First-principles data

ZnMgO<sub>2</sub> [I4<sub>1</sub>/amd], -2.25% biaxial strain in the (001) plane by r2SCAN meta-GGA → cell length a 4.133 Å, lattice constant c 8.717 Å, mass per unit volume 5.429 g cm⁻³, average nearest-neighbor distance ⟨d<sub>NN</sub>⟩ 2.067 Å, shortest O–X distance (X in the first shell) 2.067 Å, maximum distance from O to its first-shell neighbors 2.238 Å
Mg<sub>2</sub>SrCs<sub>2</sub>S<sub>4</sub> [C2/m] by r2SCAN meta-GGA → static ε<sub>r</sub> 8.1
CdSr<sub>2</sub>Br<sub>6</sub> [P-31m], at 1.5 GPa by SCAN+rVV10 → cell volume per atom 31.7 Å³ per atom
ZrLi<sub>2</sub>KCsS<sub>4</sub> [P2] by PET-OMAD-S (machine-learned potential) → formation energy -1.41 eV per atom